Computed values

HoAg₁₆In₁₅Se₁₆S₁₆ [C2, monoclinic] / HSEsol / mean atomic volume 25.6 Å³/atom